## gaseous nBuSH⁺, doublet, cation of: 1-butanethiol
ωB97X-D3(BJ) results
highest spin population of a single CH₂ unit from Hirshfeld analysis: 0.08
unpaired spin population on the SH group from Hirshfeld analysis: 0.72

## 4H-silicon carbide, substitutional Sn impurity at the C site (Sn_C), polytype 4H, site C_h, charge state 0
HSE06 results
remark: from a small supercell, whose images affect the defect strongly
interatomic separation r(Sn-Si) for the 3 Si atoms closest to Sn: 2.26 Å
Sn–Si bond-stretching force constant (3 nearest Si neighbours): 19.7 eV/Å²
Sn–Si distance (4th nearest Si atom): 2.28 Å
Sn–Si stretching force constant for the 4th nearest Si atom: 17.8 eV/Å²

## copper [Fm-3m, no. 225], interstitial S atom (Sᵢ), energetically favored site, sulfur surrounded by 6 Cu, supplied by H₂S decomposition giving off H₂
RPBE on rescaled r2SCAN geometries results
remark: not checked against measurements
solution energy E_sol excluding zero-point energy: 2.79 eV
E_sol incl. r2SCAN ZPE: 2.72 eV

## amorphous phase of In-Ga-Zn-O with 4:2:3 cation stoichiometry, Zn atom (neighbours O at 1.96, 2.01, 2.09, 2.12 and 2.16 Å; nearest metal Zn at 2.92 Å), no defects, quench #4
r2SCAN ΔSCF results
remark: not checked against measurements; a learned potential made the glass
Zn 2p XPS binding energy shift vs. the mean over Zn atoms in the defect-free film: -0.21 eV

## SiH₃(NiPr₂) on a Si(100)-(2×1) slab whose dimers each hold one NH₂ and one H, with all NH₂ on the same side of the row, adsorbed without dissociation, 0.85/nm²
r2SCAN+rVV10 results
adsorption-induced deformation energy of the surface: 0.02 eV
energy cost of distorting the adsorbate from its free geometry to its adsorbed geometry: 0.03 eV
interaction energy between the deformed adsorbate and the deformed surface: -0.54 eV
change in nonlocal dispersion energy on adsorption: -0.39 eV

## monoclinic hafnium oxide [P2₁/c, no. 14], pair made of interstitial O and interstitial O (Oᵢ–Oᵢ), energetically preferred configuration in each charge state
HSE06 results
remark: not checked against measurements
formation energy relative to the unstrained crystal at -1.5% hydrostatic volume strain, charge +2, Fermi energy at the valence band edge: 166 meV
formation energy relative to the unstrained crystal at +1.5% hydrostatic volume strain, charge +2, Fermi energy at the valence band edge: -182 meV
change in defect formation energy at -2% biaxial strain in the (001) plane for charge state +2, with the Fermi level at the VBM: 159 meV
change in defect formation energy at +2% biaxial strain in the (001) plane for charge state +2, with the Fermi level at the VBM: -178 meV
change in defect formation energy at -1% strain under uniaxial stress along [100], charge state +2, Fermi level at the VBM: 8 meV
change in defect formation energy at +1% strain under uniaxial stress along [100], charge state +2, Fermi level at the VBM: -10 meV

## electron ionization of gaseous BF(NH₃) with neutral loss of BF to leave NH₃⁺ and 2 free electrons
B2GP-PLYP-D3(BJ)//ωB97X-D3(BJ) results
remark: not checked against measurements
thermodynamic threshold (T = 0 K): 10.09 eV

## one Bi atom on free-standing monolayer 1T-TiS2 with two S vacancies, one in each face and as close as they can be, at the transition state for passing through
r2SCAN+rVV10 results
sheet distortion energy (E_dist): 2.34 eV

## native oxide of tungsten, modeled as amorphous WO₃ with 4.1 OH per nm², inhibitor layer of pyridine (bound by pyridine + H* → C5H6N*), A = 1.46 nm² per cell
optB88-vdW//r2SCAN+rVV10 results
remark: r2SCAN+rVV10 missed its lab check on layers' densities and losses; one more molecule would fit; one patch of a glass that a learned potential made; this layer may not form
incremental reaction energy per molecule from 0.7 to 1.4 molecules per nm²: -1.16 eV
incremental reaction energy per molecule from 1.4 to 2 molecules per nm²: -0.86 eV

## SiMe3Cl adsorbed on hydroxylated hexagonal La2O3(0001), with 10.0 OH per nm², adsorbed without dissociation, 0.83/nm²
r2SCAN+rVV10 results
remark: one of several forms of this termination; the surface is metastable, as it has a lower form; at best metastable, as a reacted form is lower in r2SCAN+rVV10
adsorption-induced deformation energy of the surface: 0.05 eV
energy cost of distorting the adsorbate from its free geometry to its adsorbed geometry: 0.01 eV
interaction energy between the deformed adsorbate and the deformed surface: -0.66 eV
change in nonlocal dispersion energy on adsorption: -0.34 eV

## Ru(0001) with a quarter monolayer of atomic oxygen adsorbed at hcp hollows in a (2×2) arrangement, N atom (bonded to 3 H, and to Ru of the surface) of intact adsorbed NH3, at a coverage of 0.99/nm²
RPBE ΔSCF on r2SCAN+rVV10 geometries results
N 1s core-level binding energy (CLBE, Fermi-level reference, aligned to one measured peak): 400.13 eV

## β-gallium oxide, interstitial O (Oᵢ), charge +1, spin 1/2, about C1 symmetry, nucleus: Ga with 6 O at 1.92 to 2.06 Å, 2.94 Å from the atom with the most spin
r2SCAN on HSE06 geometries results
remark: the isotropic part lacks core polarization; in a test radical the isotropic part was over 25% off the all-electron value
⁶⁹Ga isotropic hyperfine coupling: -24.2 MHz
Ga-69 dipolar hyperfine constant A_dip (A∥ = A_iso + 2A_dip): 0.19 MHz

## wurtzite AlN with 16.7% Sc on the cation sublattice, (0001) film, -2% biaxial strain, one Al₄₀Sc₈N₄₈ SQS, single-domain
r2SCAN+rVV10 results
remark: not checked against measurements
elastic constant C11: 380 GPa
elastic constant C12: 169 GPa
elastic constant C13: 130 GPa
elastic constant C33: 342 GPa
elastic constant C44: 98 GPa

## aqueous complex-formation reaction Cu(H₂O)₄⁺ + CHN₄⁻ = Cu(CHN₄)(H₂O)₂⁰ + 2 H₂O, ligand, in any protonation state: tetrazolate
r2SCAN-D4/SMD//B3LYP-D4 with no outer waters results
remark: the same calculation in ωB97M-V/SMD missed its lab check; the method's mean absolute error on like measurements is 8.8 log units; a structure keeps a stray imaginary mode
binding constant expressed as log10 K at 25 °C: 11.0

## Co⁺ + C₂H₄ + 2e⁻ product channel in the electron ionization of gas-phase Co(C₂H₄)
ωB97M-V//ωB97X-D3(BJ) results
remark: not checked against measurements; a ground state's spin is unsure; spin-contaminated
thermodynamic threshold (T = 0 K): 8.06 eV

## decomposition of adsorbed Ti(NH₃)F₂ to adsorbed TiF₂ and adsorbed NH₃ on N/Ti-terminated TiN(100)
harmonic transition-state theory on rev-vdW-DF2 results
remark: this method missed its lab check on barriers
log10 k_fwd (s⁻¹) at 200 °C: 6.8
log10 k_fwd (s⁻¹) at 300 °C: 7.8
log10 k_fwd (s⁻¹) at 400 °C: 8.5
300 °C reverse rate constant per site at unit coverages, log10(k/s⁻¹): 9.4

## gaseous SOF4, name: thionyl tetrafluoride
B2GP-PLYP-D3(BJ)//ωB97X-D3(BJ) results
remark: not checked against measurements
IE_v: 13.45 eV
ionization energy (adiabatic): 12.26 eV
vertical detachment energy of the anion: 4.51 eV

## SiCl on CsCl-type RuSi(110) terminated by both Ru and Si
optB88-vdW//rev-vdW-DF2 results
remark: the same calculation in rev-vdW-DF2 missed its lab check
ΔE_form with SiH₄, HCl and H₂ gases as the energy reference: -1.45 eV

## splitting of the Ge-Ge bond by HF under aqueous conditions in the Ge(GeH₃)₂F-GeH₃ cluster representing germanium, direct mechanism with no adduct intermediate, 3 additional explicit waters, etchant concentration 1 mol/L
LC-ωPBE-D3(BJ)/SMD//B3LYP-D4 results
remark: this method missed its lab check
G_rel of the reactant complex (RC) at 25 °C, with the infinitely separated reactants set to zero: 23.0 kJ/mol
ΔG(separated reactants → TS, 25 °C) for concerted Ge–F formation, Ge–Ge cleavage and 4 H transfers: 159.2 kJ/mol
ΔG of the product complex vs. separated reactants (25 °C): 20.9 kJ/mol

## an adlayer of CH3C on Si-terminated Mo3Si(110), 1.35 nm² cell
rev-vdW-DF2 results
work function at an adsorbate density of 0.7 nm⁻²: 4.57 eV
Bader net charge per adsorbed species (mean) at 0.7/nm²: -1.11 e
work function at an adsorbate density of 3.0 nm⁻²: 4.26 eV
Bader net charge per adsorbed species (mean) at 3.0/nm²: -1.12 e
work function at an adsorbate density of 4.4 nm⁻²: 4.13 eV
Bader net charge per adsorbed species (mean) at 4.4/nm²: -1.18 e

## *CH₃CH(CH₃)NH → *CH₃CH(CH₃)N + *H on the Ni/Si-terminated NiSi(111) facet
RPBE//rev-vdW-DF2 results
remark: not checked against measurements
reaction energy at infinite separation of the adsorbed species: -0.08 eV

## clean tungsten (110) versus OH-terminated amorphous SiO₂ (4.1 OH/nm²), initial uptake of HfCl4 after the inhibitor HCOOH (100 Pa; a layer with a one-molecule gap in each cell wherever it stays), p_precursor = 10 Pa
transition-state theory on r2SCAN+rVV10 (no better than guessing on published processes) results
remark: this method missed its lab check on sticking probabilities; first steps on ideal surfaces, not a film's selectivity; one patch of a glass that a learned potential made; the limits are for a further step that takes 1 s or no time; the slab has a lower form; this approach missed its lab check on selectivity; uptake on SiO2 may be too low; uptake on W(110) is rough
log10 uptake-rate ratio, W(110) over SiO₂, at 250 °C (lower bound): -9.7
upper limit of log10(R_W(110)/R_SiO₂) for uptake at 250 °C: 0.0

## a-InGaZnO₄, O atom (neighbours Ga at 1.90 Å (which has 6 O), In at 2.03 Å (4 O), In at 2.09 Å (6 O)), pristine, quenched model 4, 1 eV broadening, energies calibrated against the measured ZnO peak
LAK with a full core hole on r2SCAN geometries results
remark: not checked against measurements; a learned potential made the glass
O K-edge absorption cross section at the 1st of 3 peaks: 0.64 Mb
O K-edge XAS peak cross-section (peak 2 of 3): 0.92 Mb
absolute height of the 3rd of 3 oxygen K-edge absorption peaks: 0.76 Mb

## B-tantalum pentoxide, substitutional Rh impurity at the Ta site (Rh_Ta)
r²SCAN results
shortest Rh–O bond length, q = +3: 1.81 Å
off-center displacement of Rh (charge state +3): 0.17 Å
shortest Rh–O bond length, q = +2: 1.82 Å
off-center displacement of Rh (charge state +2): 0.16 Å
shortest Rh–O bond length, q = +1: 1.81 Å
off-center displacement of Rh (charge state +1): 0.13 Å

## gaseous ZnEt2, name: diethylzinc (DEZ)
ωB97X-D3(BJ) results
ZPE correction: 3.521 eV

## undercoordinated C atom with three Si neighbours near the interface of 4H-SiC/SiO₂ on the polar faces of the 4H-SiC, 0.8 Å into the 4H-SiC from interface 2, the C face, (000-1), of 4H-SiC against SiO2, total charge 0, reaction: C-H → bare C + H in a nearby bond
HSE06 results
remark: one path at one site in one model; this method missed its lab check
activation barrier in the forward direction: 3.60 eV
reverse barrier: 0.32 eV
reaction energy: 3.27 eV

## the reaction SiIN(CH3)2* → SiN(CH3)2* + I* on Si/Ti-terminated C54-TiSi2(131) (axes a < b < c)
rev-vdW-DF2 results
remark: this method missed its lab check; a bond is so stretched that an adsorbate may be little more than its pieces; the barrier may be far too high, as the path may not begin at the reactant's lowest pose; the path may not begin at the reactant's pose; the saddle is mainly another motion than the bond's breaking
forward activation barrier from the adsorbed reactant: 1.22 eV

## amorphous In-Ga oxide (In:Ga = 1:1), O atom (neighbours Ga at 1.85 Å (which has 5 O), In at 2.02 Å (6 O), In at 2.22 Å (6 O)), defect-free, quenched sample 2, 1 eV broadening, energy scale calibrated to ZnO's measured peak
r2SCAN with half a core hole results
remark: such values missed their lab check; a learned potential made the glass
5th peak energy in O K-XANES (of 5 peaks): 546.1 eV

## gas-phase dissociative electron attachment e⁻ + GeCl2(NCMe) → GeCl2⁻ + MeCN, NCMe: acetonitrile
B2GP-PLYP-D3(BJ)//ωB97X-D3(BJ) results
remark: not checked against measurements
thermodynamic threshold (T = 0 K): -0.92 eV

## process SnCl(OH)(g) + e⁻ → Sn(OH)(g) + Cl⁺(g) + 2e⁻
CCSD(T)//ωB97X-D3(BJ) results
remark: not checked against measurements
thermodynamic threshold (T = 0 K): 17.03 eV

## amorphous HfO2 between TiN(001) electrodes with 5.2 more O per nm², N atom (bonded to 1 N at 1.34 Å and 3 Ti at 1.94 to 2.01 Å; 2.6 Å from the defect's centre; 0.3 Å into the electrode from the electrode's outer plane) at interstitial F (2.3 Å into the electrode from the electrode's outer plane) in a stack
LAK ΔSCF on r2SCAN geometries results
remark: atoms' shifts narrowly missed their lab check; one small model of the interface; the stack has a lower, rebuilt form; includes a wider rearrangement of the stack; atoms move off their sites; a lower structure may be missing
N 1s core-level shift relative to the same atom in the defect-free structure: 0.46 eV

## zincite (zinc oxide), pair made of a substitutional Li impurity at the Zn site and a substitutional Al impurity at the Zn site (Li_Zn–Al_Zn), charge 0, atom: O with 1 Al at 1.76 Å, 2 Zn at 1.99 Å and 1 Li at 2.10 Å, 1.8 Å from the defect
HSE06 ΔSCF on r2SCAN geometries results
remark: such values missed their lab check
O 1s binding energy shift with respect to the pristine bulk: 0.17 eV